Simulation summary

Formula; Theory; Energy relative to the starting structure [eV]
Si: silicon with 1 B and 2 Zn added, and 1 Si removed, in charge state +1, structure 10a521; PBEsol; -2.57